DFT results

[HSE06 ΔSCF] SiO2-capped Si0.75Ge0.25(110) pseudomorphically strained to silicon, Si atom (bonded to 4 O at 1.61 to 1.63 Å; 5.5 Å into the amorphous SiO2 from the interface) in a stack (remark: atoms' shifts narrowly missed their lab check; one small model of the interface; the frozen core made Si's shifts 12% too large in test molecules; includes this model's interface dipole): Si 2p BE shift (reference: mean peak position inside the Si0.75Ge0.25) = 3.87 eV
[HSE06 ΔSCF] SiO2 on Si(001) under 1.5% biaxial tension, Si atom (bonded to 3 O at 1.62 to 1.64 Å and 1 Si at 2.42 Å; 1.2 Å from the defect's centre; 3.2 Å into the amorphous SiO2 from the interface) at an O vacancy (charge 0; 2.6 Å into the amorphous SiO2 from the interface) in a stack (remark: atoms' shifts narrowly missed their lab check; one small model of the interface; the frozen core made Si's shifts 12% too large in test molecules; includes this model's interface dipole): Si 2p binding energy shift with respect to the average in the interior of defect-free silicon = 3.08 eV
[HSE06 ΔSCF on r2SCAN geometries] silicon (Si), boron at an interstitial site (B_i), charge -1, atom: Si with 1 B at 1.94 Å and 3 Si at 2.30 to 2.57 Å, part of the defect (remark: such values missed their lab check; one k-point can split like atoms by about 0.3 eV; the frozen core may make Si's shifts 10 to 20% too large): EB(Si 2p) − EB(Si 2p, perfect crystal) = -0.55 eV
[r2SCAN ΔSCF on HSE06 geometries] La-doped HfO2/SiO2 bilayer on the Si(001) substrate, Si atom (bonded to 4 O at 1.59 to 1.66 Å; 2.4 Å into the amorphous SiO2 from the Si/SiO2 interface at the channel's upper face) in a stack (remark: atoms' shifts narrowly missed their lab check; one small model of the interface; the frozen core made Si's shifts 12% too large in test molecules; includes this model's interface dipole): Si 2p BE shift (reference: mean Si⁰ peak position inside the Si layer) = 4.20 eV
[HSE06 ΔSCF] a-Al2O3/a-SiO2 stack, Si atom (bonded to 3 O at 1.64 to 1.73 Å and 1 Al at 2.43 Å; 3.1 Å from the defect's centre; 0.4 Å into the amorphous Al2O3 from the interface) at an O vacancy with added H (charge -1; 1.2 Å into the amorphous Al2O3 from the interface) in a stack (remark: atoms' shifts narrowly missed their lab check; one small model of the interface; atoms move off their sites; the frozen core made Si's shifts 12% too large in test molecules): defect-induced shift in the Si 2p binding energy of the same atom = -1.78 eV
[PBEsol ΔSCF on r2SCAN geometries] α-quartz silica (P3221, No. 154), sulfur–carbon defect pair (SO–CO), charge 0, atom: Si with 3 O at 1.60 to 1.62 Å and 1 S at 2.23 Å, 2.2 Å from the defect (remark: such values missed their lab check; the frozen core may make Si's shifts 10 to 20% too large; less sure, as charge may have moved towards the hole): EB(Si 2p) − EB(Si 2p, perfect crystal) = -0.40 eV
[PBEsol ΔSCF on HSE06 geometries] a-HfO2/a-SiO2 stack, Si atom (bonded to 4 O at 1.57 to 1.62 Å; 5.8 Å into the amorphous SiO2 from the interface) in a stack (remark: atoms' shifts narrowly missed their lab check; one small model of the interface; the frozen core made Si's shifts 12% too large in test molecules): Si 2p BE shift (reference: mean peak position inside the amorphous SiO2 film) = -0.19 eV, ΔEB(Si 2p, initial state) relative to the amorphous SiO2 interior mean = -0.21 eV, final-state (relaxation) component of the Si 2p chemical shift referenced to the mean peak position inside the amorphous SiO2 = 0.02 eV
[PBEsol ΔSCF on HSE06 geometries] nitrided SiO2 on the polar faces of 4H-SiC, Si atom (bonded to 4 C at 1.88 to 1.94 Å; 2.1 Å from the defect's centre; 3.1 Å into the 4H-SiC from the interface at the Si face (0001) of 4H-SiC) at interstitial H (charge +1; 4.5 Å into the 4H-SiC from the interface at the Si face (0001) of 4H-SiC) in a stack (remark: atoms' shifts narrowly missed their lab check; one small model of the interface; the frozen core made Si's shifts 12% too large in test molecules): defect-induced shift in the Si 2p binding energy of the same atom = 0.58 eV, initial-state contribution to the Si 2p core-level shift relative to the same atom without the defect = 0.61 eV, screening part of the defect-induced Si 2p core-level shift (same atom, with vs. without the defect) = -0.03 eV
[PBEsol ΔSCF on HSE06 geometries] Si3N4 on polar-face Al0.25Ga0.75N, Si atom (bonded to 1 H at 1.48 Å and 3 N at 1.65 to 1.78 Å; bonded to the added H; 2.1 Å into the amorphous Si3N4 from the interface at the metal face (0001) of Al0.25Ga0.75N) at interstitial H (charge -1; 0.9 Å into the amorphous Si3N4 from the interface at the metal face (0001) of Al0.25Ga0.75N) in a stack (remark: atoms' shifts narrowly missed their lab check; one small model of the interface; a bond of the stack has broken; the frozen core made Si's shifts 12% too large in test molecules): defect-induced shift in the Si 2p binding energy of the same atom = -0.42 eV, initial-state contribution to the Si 2p core-level shift relative to the same atom without the defect = -0.35 eV, screening part of the defect-induced Si 2p core-level shift (same atom, with vs. without the defect) = -0.07 eV
[r2SCAN ΔSCF on HSE06 geometries] SiO2-capped Si0.5Ge0.5(001) pseudomorphically strained to silicon, Si atom (bonded to 2 Si at 2.40 to 2.41 Å and 1 Ge at 2.42 Å; 0.0 Å from the defect's centre; 0.5 Å into the Si0.5Ge0.5 from the interface) at a Si dangling bond (backed by two Si and one Ge) (charge -1; 0.5 Å into the Si0.5Ge0.5 from the interface) in a stack (remark: atoms' shifts narrowly missed their lab check; one small model of the interface; the alloy is an ordered stand-in; the frozen core made Si's shifts 12% too large in test molecules): defect-induced shift in the Si 2p binding energy of the same atom = -1.45 eV
[HSE06 ΔSCF on r2SCAN geometries] β-silicon nitride (P63/m, No. 176), hydrogen–phosphorus defect pair (H_i–P_Si), charge -2, atom: Si with 4 N at 1.74 to 1.81 Å and 1 P at 2.23 Å, 2.2 Å from the defect (remark: such values missed their lab check; the frozen core may make Si's shifts 10 to 20% too large): EB(Si 2p) − EB(Si 2p, perfect crystal) = -1.77 eV
[HSE06 ΔSCF] SiO2 on Si3N4, Si atom (bonded to 4 O at 1.58 to 1.62 Å; 4.8 Å into the amorphous SiO2 from the interface) in a stack (remark: atoms' shifts narrowly missed their lab check; one small model of the interface; the frozen core made Si's shifts 12% too large in test molecules; includes this model's interface dipole): Si 2p BE shift (reference: mean peak position inside the amorphous Si3N4 film) = 1.31 eV
[r2SCAN ΔSCF on HSE06 geometries] a-La2O3/a-SiO2 stack, Si atom (bonded to 4 O at 1.60 to 1.62 Å; 6.3 Å into the amorphous SiO2 from the interface) in a stack (remark: atoms' shifts narrowly missed their lab check; one small model of the interface; the frozen core made Si's shifts 12% too large in test molecules): Si 2p BE shift (reference: mean peak position inside the amorphous SiO2 film) = 0.03 eV
[PBEsol ΔSCF on r2SCAN geometries] bixbyite In2O3 (Ia-3), Si on In's site next to interstitial O, charge +1, on the In site with 6 O at 2.13 to 2.23 Å, atom: Si with 5 O at 1.70 to 1.93 Å, part of the defect (remark: such values missed their lab check; the frozen core may make Si's shifts 10 to 20% too large): Si 2p core-level binding energy shift relative to substitutional Si on the In site in charge state +1 = -0.16 eV
[r2SCAN ΔSCF on HSE06 geometries] Si4O5N2 on (001) silicon, Si atom (bonded to 2 O at 1.63 to 1.64 Å and 2 N at 1.71 to 1.75 Å; 3.9 Å from the defect's centre; 1.9 Å into the amorphous Si4O5N2 from the interface) at interstitial H (charge -1; 1.9 Å into the Si from the interface) in a stack (remark: atoms' shifts narrowly missed their lab check; one small model of the interface; the frozen core made Si's shifts 12% too large in test molecules): defect-induced shift in the Si 2p binding energy of the same atom = -0.77 eV